Simulation summary

r2SCANh gives vanadium sesquioxide (C2/c) a theoretical band gap of 1.40 eV. In the lab, V2O3 (C2/c) shows an optical gap of 0.66 eV (monoclinic, low-temperature insulating phase).
DFT-r2SCAN predicts that W2Fe3Co (R-3m) has a shear modulus G of 98 GPa and a Young's modulus E of 240 GPa.
DFT-r2SCAN predicts that VCr3Mn (Cmmm) has a formation enthalpy of -0.08 eV per atom.
AMSET (on r2SCAN's bands) gives MgCd2TeSe2 (I-4m2) (light: lamp, lifetime: 1, gap: HSE06, bands: semilocal) an electron mobility μn in the solar cell of 303.4 cm2/V·s and a hole mobility μp in the solar cell of 49.7 cm2/V·s.
DFT-r2SCAN gives Th2Fe2In (P-6m2) a mean atomic volume of 24.5 Å^3/atom.
r2SCAN+U predicts that RuV2O5 (P1) has a mean atomic volume of 10.3 Å^3/atom.
r2SCAN+rVV10 gives MgAl2SbAsSe4 (P3m1) a net magnetic moment μ of 0.00 Bohr magnetons per atom.
r2SCAN+rVV10 gives MgMnCo3Ge (P63mc) a formation enthalpy of -0.15 eV per atom.
DFT-r2SCAN predicts that the NaFe4N4 (130) surface (I4/m) has a WF of 4.07 eV.
DFT-r2SCAN predicts that CuAlMo2N4 (R-3m) has a shear modulus G of 131 GPa and a Young's modulus E of 341 GPa.
DFT-r2SCAN gives YNiRuIrPdZn (Pm) a ρ_calc of 10.43 g/cc, a decomposition energy (negative if stable) of 214 meV atom⁻¹, a cohesive energy per atom of 4.96 eV per atom and a density of states at the Fermi level of 0.63 per eV per atom.
PET-MAD, harmonic, on a structure that the potential relaxed and DFT didn't gives CoSc2VN4 (P2_1/c) a frequency of the softest zone-centre optic mode with a machine-learning interatomic potential (negative when imaginary) of 131 cm^-1, a maximum phonon frequency at Γ from a machine-learned interatomic potential (no NAC) of 735 cm^-1, a lowest phonon frequency at cell-doubling wavevectors from a machine-learning potential (negative if imaginary) of 72 cm^-1, a wavenumber of the largest imaginary mode from a machine-learned force field (written as negative, 0 if absent) of 0 cm^-1, a MLIP maximum phonon frequency of 738 cm^-1 and a ⟨ωph⟩ (ML potential) of 386 cm^-1.
DFT-r2SCAN predicts that Cu2ScAlO4 (C2/m) has a theoretical minimum direct band gap of 2.35 eV.
r2SCAN+rVV10 gives ZnSn2Sb2 (I4_1/amd) a bulk modulus of 49 GPa.
r2SCAN+U gives ZnCo2HfO6 (P21) a largest local moment of 1.83 Bohr magnetons and a magnetization of 0.00 T.
DFT-r2SCAN gives Li2Fe3ScTe6 (P-31m) a theoretical band gap of 0.00 eV.
r2SCAN+rVV10 gives SrPtAs2O5 (C2/c) a formation enthalpy of -1.78 eV per atom.
DFT-r2SCAN gives the (10-10) surface of KBa2RuNb2O9 (P-3m1) a surface formation energy of 1.22 J m⁻².
DFT-HSE06 predicts that CaVSiO5 (P2_1/c) has a theoretical band gap of 2.79 eV.
DFT-r2SCAN predicts that Li4CoFeS4 (Cm) has a shear modulus G of 15 GPa and a Young's modulus E of 40 GPa.
r2SCAN, by a search for non-collinear orders gives Rb2GeIr3O12 (R-3m) a net moment μ_net with unconstrained spin directions of 0.00 μB per formula unit.
DFT-r2SCAN gives the (301) surface of Co4Pd4Zn (I4/mmm) a surface formation energy of 1.61 J m⁻².
HSE06+D3 gives Nb2MoO7 (P2_1/c) a theoretical band gap of 0.19 eV.
DFT-r2SCAN predicts that Sc7N (P2_1) has a largest local moment of 0.51 Bohr magnetons, a magnetization of 0.34 T and an unsigned degree of spin polarisation at EF of 1 %.
r2SCAN+U predicts that Mn3O2(OH)2 (I2_13) has a shear modulus G of 20 GPa and a Young's modulus E of 55 GPa.
DFT-r2SCAN predicts that Sr12Co4MnGa6IrAs6O18 (C222) has a mean atomic volume of 15.1 Å^3/atom.
DFT-r2SCAN gives NiPt (R-3m) a mean atomic volume of 13.4 Å^3/atom.
r2SCAN+rVV10 predicts that Ni2Sb2Te5 (P1) has a theoretical band gap of 0.00 eV.
DFT-r2SCAN gives Ti2RuO (P63/mmc) a ρ_calc of 7.17 g/cc, a cohesive energy per atom of 6.15 eV per atom and a density of states at the Fermi level of 0.798 per eV per atom.
r2SCAN+U gives NaMnVF7 (Cc) a mean atomic volume of 15.3 Å^3/atom.
DFT-r2SCAN gives Nb4Mn2Be5Si (Amm2) a mean atomic volume of 12.7 Å^3/atom.
DFT-r2SCAN gives MgMoCo (Pm) a mean atomic volume of 16.4 Å^3/atom.